{"compound": "NiGeO3", "space_group": "R-3", "system": "(11-20) surface, 9.9 Å film", "method": "DFT (r2SCAN)", "electron affinity [eV]": 5.19}